Computed values

Compound  Space group  Method  Worst-axis ρ0λ [×10⁻¹⁶ Ω m²]
SrIrAl4Si2  #123  r²SCAN  39.2